Crystal & Space group & Case & Functional & Remark & Formation energy [eV] \\
\hline
Nb$_{14}$WMn & P4/mmm & neutral Mn-on-Nb antisite defect (site 4 of 5), pure-element reservoirs, 32-atom supercell & HSE06 & doubtful: it includes the strain energy of another functional's geometry & 1.88 \\
monoclinic ordered Cd$_{0.875}$Hg$_{0.125}$S$_{0.875}$Se$_{0.125}$ & No. 8 & neutral Cd self-interstitial, 32-atom cell, chemical potentials of the pure elements & r²SCAN & - & 0.86 \\